First-principles data

Q: What does r2SCAN give for Ta2Mn3Ni in R-3m?
A: The E_f is -0.12 eV atom⁻¹.

Q: What does r2SCAN give for SrCa2Pd9 in R-3m?
A: The E_f is -0.57 eV atom⁻¹.

Task: estimate the r2SCAN result for Sr2AgIn8 in P4/mmm.
Answer: E_f -0.31 eV atom⁻¹

Task: estimate the r2SCAN result for Y3Au4Ge4 in Immm.
Answer: E_f -0.73 eV atom⁻¹

Q: What does r2SCAN give for Mg4RhPt2 in R-3m?
A: The E_f is -0.68 eV atom⁻¹.

Q: What does r2SCAN give for Mg5PdSn in P4/mmm?
A: The E_f is -0.25 eV atom⁻¹.

Q: What does r2SCAN give for CdBO2(OH) in P21/c?
A: The E_f is -1.82 eV atom⁻¹.

Task: estimate the r2SCAN result for LaPdPtZn2 in Imm2.
Answer: E_f -0.72 eV atom⁻¹